Computed values

HSE06@PBE gives Si3GeO8 [Cmmm] a calculated band-gap energy of 5.55 eV.

vdW-DF-cx predicts that GeSnO3 [Pm-3m] (on the lattice of GeTiO3) has a calculated band-gap energy of 2.03 eV.